Compound  System  Method  Remark  Result
an adlayer of MoCp on Si-terminated hexagonal MoSi2(10-11)  1.78 nm² cell  RPBE//rev-vdW-DF2  not checked against measurements; at best metastable in rev-vdW-DF2; lies above a mixture of thinner and denser layers in rev-vdW-DF2  mean reaction energy per adsorbate for forming the adlayer from Mo(s), CH4(g) and H2(g), at 2.2 nm⁻² 5.79 eV
atomic Cl overlayer on the Al-Co co-terminated (110) face of CoAl  periodic surface cell of 0.91 square nanometres  rev-vdW-DF2  not checked against measurements; at best metastable in rev-vdW-DF2  E_f per adsorbate at 13.2 nm⁻² (average, referenced to Cl2(g)) -1.41 eV
overlayer of SiCl on Si-terminated NiSi2(111)  periodic surface cell of 1.15 square nanometres  r2SCAN+rVV10//rev-vdW-DF2  not checked against measurements; the surface itself rearranges; at best metastable in rev-vdW-DF2  ΔE_f per adsorbate at θ = 11.3 nm⁻² (ref. SiH4(g), HCl(g), H2(g)) -0.62 eV
atomic C overlayer on the Ni-Si co-terminated (111) face of NiSi  periodic surface cell of 1.16 square nanometres  optB88-vdW//rev-vdW-DF2  not checked against measurements; the surface itself rearranges  adlayer formation energy per adsorbate at 6.9/nm², with gaseous CH4 and H2 as reference states 2.01 eV; adlayer formation energy per adsorbate at 8.6/nm², with gaseous CH4 and H2 as reference states 2.06 eV; adlayer formation energy per adsorbate at 9.5/nm², with gaseous CH4 and H2 as reference states 2.14 eV; adlayer formation energy per adsorbate at 10.4/nm², with gaseous CH4 and H2 as reference states 2.20 eV
adlayer of dmap on Al/Ni-terminated NiAl(110)  1.64 nm² cell, dmap: 1-dimethylamino-2-propoxide  RPBE//rev-vdW-DF2  not checked against measurements; the surface itself rearranges; at best metastable in rev-vdW-DF2; a forced packing, past saturation  adlayer energy of formation normalised per adsorbate, 4.9 adsorbates per nm², reference gases CH4, H2O, NH3 and H2 7.14 eV
NH2* on Ru/Si-terminated RuSi(110) (CsCl-type)  periodic surface cell of 0.97 square nanometres  rev-vdW-DF2  not checked against measurements; at best metastable in rev-vdW-DF2; lies above a mixture of thinner and denser layers in rev-vdW-DF2  adlayer formation energy per adsorbate at 13.4/nm², with gaseous NH3 and H2 as reference states 0.19 eV
NH2 adlayer on the Si-terminated IrSi(011) surface (axes b < a < c)  periodic surface cell of 1.57 square nanometres  optB88-vdW//rev-vdW-DF2  not checked against measurements; the surface itself rearranges  adlayer formation energy per adsorbate at 7.6/nm², with gaseous NH3 and H2 as reference states -0.66 eV; adlayer formation energy per adsorbate at 10.2/nm², with gaseous NH3 and H2 as reference states -0.49 eV; adlayer formation energy per adsorbate at 12.7/nm², with gaseous NH3 and H2 as reference states -0.33 eV; adlayer formation energy per adsorbate at 13.3/nm², with gaseous NH3 and H2 as reference states -0.27 eV
an adlayer of atomic C on Si-terminated Mo3Si(110)  1.35 nm² cell  RPBE//rev-vdW-DF2  not checked against measurements  adlayer formation energy per adsorbate at 0.7/nm², with gaseous CH4 and H2 as reference states 2.74 eV
adlayer of atomic Al on Al-terminated γ-TiAl(110)  periodic surface cell of 1.37 square nanometres  RPBE//rev-vdW-DF2  not checked against measurements; lies above a mixture of thinner and denser layers in rev-vdW-DF2  average formation energy per adsorbate with respect to solid Al, 2.2 adsorbates/nm² -0.03 eV; average formation energy per adsorbate with respect to solid Al, 4.4 adsorbates/nm² -0.05 eV; average formation energy per adsorbate with respect to solid Al, 6.6 adsorbates/nm² -0.07 eV; average formation energy per adsorbate with respect to solid Al, 13.1 adsorbates/nm² -0.09 eV; average formation energy per adsorbate with respect to solid Al, 15.3 adsorbates/nm² -0.09 eV
adlayer of atomic Si on Si-terminated HfSi(210) (axes b < c < a)  periodic surface cell of 1.07 square nanometres  optB88-vdW//rev-vdW-DF2  not checked against measurements; lies above a mixture of thinner and denser layers in rev-vdW-DF2  adlayer formation energy per adsorbate at 3.7/nm², with gaseous SiH4 and H2 as reference states -0.06 eV; adlayer formation energy per adsorbate at 5.6/nm², with gaseous SiH4 and H2 as reference states -0.04 eV; adlayer formation energy per adsorbate at 7.5/nm², with gaseous SiH4 and H2 as reference states -0.07 eV; adlayer formation energy per adsorbate at 9.4/nm², with gaseous SiH4 and H2 as reference states -0.11 eV; adlayer formation energy per adsorbate at 11.2/nm², with gaseous SiH4 and H2 as reference states -0.12 eV; adlayer formation energy per adsorbate at 13.1/nm², with gaseous SiH4 and H2 as reference states -0.13 eV
an adlayer of SiH on Si-terminated tetragonal WSi2(112)  1.24 nm² cell  rev-vdW-DF2  not checked against measurements; the surface itself rearranges; lies above a mixture of thinner and denser layers in rev-vdW-DF2; may be far too high, as forms that rebuild the surface were set aside  adlayer formation energy per adsorbate at 7.2/nm², with gaseous SiH4 and H2 as reference states -0.29 eV
an adlayer of atomic N on Si-terminated PtSi(011) (axes b < a < c)  1.58 nm² cell  r2SCAN+rVV10//rev-vdW-DF2  not checked against measurements; the surface itself rearranges; at best metastable in rev-vdW-DF2; lies above a mixture of thinner and denser layers in rev-vdW-DF2; may be far too high, as forms that rebuild the surface were set aside  E_f per adsorbate at 2.5 nm⁻² (average, referenced to N2(g)) 0.47 eV; E_f per adsorbate at 5.1 nm⁻² (average, referenced to N2(g)) 0.55 eV; E_f per adsorbate at 6.3 nm⁻² (average, referenced to N2(g)) 0.52 eV; E_f per adsorbate at 7.6 nm⁻² (average, referenced to N2(g)) 0.54 eV
atomic fluorine adsorbed as a layer on Si-terminated C54-TiSi2(111)  periodic surface cell of 1.36 square nanometres  rev-vdW-DF2  not checked against measurements; the surface itself rearranges; may be far too high, as forms that rebuild the surface were set aside  E_f per adsorbate at 15.4 nm⁻² (average, referenced to F2(g)) -3.93 eV; E_f per adsorbate at 17.6 nm⁻² (average, referenced to F2(g)) -3.89 eV
an adlayer of atomic N on Mo(111)  1.2 nm² cell  r2SCAN+rVV10//rev-vdW-DF2  the surface itself rearranges  E_f per adsorbate at 8.3 nm⁻² (average, referenced to N2(g)) -1.60 eV; E_f per adsorbate at 11.6 nm⁻² (average, referenced to N2(g)) -1.42 eV; E_f per adsorbate at 14.1 nm⁻² (average, referenced to N2(g)) -1.29 eV; E_f per adsorbate at 17.5 nm⁻² (average, referenced to N2(g)) -1.02 eV; E_f per adsorbate at 19.1 nm⁻² (average, referenced to N2(g)) -0.92 eV; E_f per adsorbate at 20.0 nm⁻² (average, referenced to N2(g)) -0.88 eV
overlayer of CHC on Al-terminated RuAl(100)  periodic surface cell of 1.07 square nanometres  RPBE//rev-vdW-DF2  not checked against measurements  adlayer formation energy per adsorbate at 0.9/nm², with gaseous CH4 and H2 as reference states 3.94 eV; adlayer formation energy per adsorbate at 1.9/nm², with gaseous CH4 and H2 as reference states 3.94 eV; adlayer formation energy per adsorbate at 3.7/nm², with gaseous CH4 and H2 as reference states 4.00 eV; adlayer formation energy per adsorbate at 5.6/nm², with gaseous CH4 and H2 as reference states 4.08 eV; adlayer formation energy per adsorbate at 7.4/nm², with gaseous CH4 and H2 as reference states 4.15 eV; adlayer formation energy per adsorbate at 8.4/nm², with gaseous CH4 and H2 as reference states 4.24 eV
N(CH3)2/IrAl(110), Al/Ir-terminated surface  periodic surface cell of 1.02 square nanometres  r2SCAN+rVV10//rev-vdW-DF2  not checked against measurements  ΔE_f per adsorbate at θ = 1.0 nm⁻² (ref. CH4(g), NH3(g), H2(g)) 1.51 eV; ΔE_f per adsorbate at θ = 2.0 nm⁻² (ref. CH4(g), NH3(g), H2(g)) 1.44 eV; ΔE_f per adsorbate at θ = 2.9 nm⁻² (ref. CH4(g), NH3(g), H2(g)) 1.47 eV; ΔE_f per adsorbate at θ = 3.9 nm⁻² (ref. CH4(g), NH3(g), H2(g)) 1.44 eV; ΔE_f per adsorbate at θ = 4.9 nm⁻² (ref. CH4(g), NH3(g), H2(g)) 1.91 eV; ΔE_f per adsorbate at θ = 5.9 nm⁻² (ref. CH4(g), NH3(g), H2(g)) 2.24 eV